AgLaO2 (R-3m, No. 166) | DFT-HSE06 | net spin moment 0.00 Bohr magnetons per atom